DFT results

Calculations on ScNiRuAl [F-43m] with DFT-r2SCAN yield a 3p orbital population per Al atom (occupied states) of 2.3 and a DOS-weighted average of E − E_F over occupied Al 3p states of -3.38 eV.
With DFT-r2SCAN, we obtain for TiRhGa [P63/mmc] a 3d orbital population per Ti atom (occupied states) of 2.8, a DOS-weighted average of E − E_F over occupied Ti 3d states of -1.90 eV, a 4d orbital population per Rh atom (occupied states) of 8.4, a DOS-weighted average of E − E_F over occupied Rh 4d states of -2.91 eV, a 4s orbital population per Ga atom (occupied states) of 1.1 and a DOS-weighted average of E − E_F over occupied Ga 4s states of -7.42 eV.
Calculations on PdAu6In2 [C2/m] with DFT-r2SCAN yield a 5p orbital population per In atom (occupied states) of 2.3 and a DOS-weighted average of E − E_F over occupied In 5p states of -4.34 eV.
With DFT-r2SCAN, we obtain for Ca2Ir2GaAl3 [Cm] a 3p orbital population per Al atom (occupied states) of 2.3 and a DOS-weighted average of E − E_F over occupied Al 3p states of -3.07 eV.